Calculations on a defect pair of an Al vacancy and Al-site B in wurtzite AlN (charge -1, spin 1, about C1 symmetry, nucleus: N with 1 B at 1.59 Å and 2 Al at 1.94 to 1.95 Å, with the most spin) with DD-PBE0 on HSE06 geometries yield a ¹⁴N Fermi contact hyperfine constant of 15.0 MHz, a ¹⁴N anisotropic hyperfine constant b (A∥ = a + 2b) of 19.0 MHz, an e²Qq/h (¹⁴N) of 4.54 MHz and a Voronoi spin population of the atom of 0.811 electrons.
Calculations on Cd on Ga's site in wurtzite GaN (P63mc) (charge 0, spin 1/2, about Cs symmetry, nucleus: N with 3 Ga at 1.94 to 1.95 Å and 1 Cd at 2.26 Å, with the most spin) with HSE06 yield a ¹⁴N Fermi contact hyperfine constant of 20.7 MHz, a ¹⁴N anisotropic hyperfine constant b (A∥ = a + 2b) of 27.0 MHz, an e²Qq/h (¹⁴N) of 3.74 MHz, an electric field gradient asymmetry parameter of 0.03, a Voronoi spin population of the atom of 0.560 electrons and a l = 0 projected spin population in the atom's PAW sphere of 0.015 electrons.
Calculations on Cr on B's site in BN (F-43m) (charge -1, spin 2, about Cs symmetry, nucleus: N with 3 B at 1.50 to 1.51 Å and 1 Cr at 1.84 Å, 1.84 Å from the atom with the most spin) with DD-PBE0 on HSE06 geometries yield a ¹⁴N Fermi contact hyperfine constant of -2.98 MHz, a ¹⁴N anisotropic hyperfine constant b (A∥ = a + 2b) of -0.41 MHz, an e²Qq/h (¹⁴N) of -1.89 MHz and a Voronoi spin population of the atom of 0.027 electrons.